First-principles data

Task: estimate the HSEsol result for triclinic Mg14Cd7Zn13PdSe35 (P1, #1).
Answer: formation energy -1.0 eV/atom

Task: estimate the r2SCAN+rVV10 result for trigonal Pb2MgCdTe2O12 (P-3, #147).
Answer: net magnetization 0.0 μB/atom

Q: What does DFT-r2SCAN give for Cu3Au-type Zr3In?
A: The bulk modulus B0 is 100 GPa.

Q: What does DFT-r2SCAN give for the (100) surface of Sc2InGe2 (P4/mbm)?
A: The surface energy is 0.7 J m⁻².